DFT results

According to r2SCAN ΔSCF on r2SCAN+rVV10 geometries, a surface Pt atom (bonded to 9 Pt, and to C of the adsorbate; 0.2 Å above the adsorbate-free surface's top heavy atom; one of 6 alike) beside reacted dicobalt hexacarbonyl tert-butylacetylene (split into C12H9Co2O6 (on Pt) and H (on Pt)) on bare Pt(111) (coverage 0.94 per nm²) (remark: its lab check passed, but had no case like this; other products may be lower) has a Pt 4f7/2 core-level binding energy relative to EF (calibrated against one experimental peak) of 71.57 eV, a ΔBE(Pt 4f7/2) vs. the substrate peak of 0.50 eV, a Pt 4f7/2 XPS shift due to initial-state effects, measured from the substrate's own peak of 0.14 eV and a final-state contribution to the Pt 4f7/2 core-level shift relative to the substrate peak of 0.36 eV.